Computed values

Calculations on LaFe<sub>3</sub>B<sub>4</sub>O<sub>12</sub> in R32 (biaxially strained by +1.5% in the (0001) plane) with PBEsol (remark: not the ground state; doubtful: two programs disagree under PBEsol) yield a harmonic mean of the directional hole effective masses of 2.626 mₑ.
Calculations on Zn2SSe in P3m1 (-3.6% biaxial strain in the (0001) plane, other dimensions held) with Stillinger-Weber (force field) yield an E<sub>strained</sub> − E<sub>unstrained</sub> of 39.61 meV per atom and an average in-plane stress (tensile positive) of -9.913 GPa.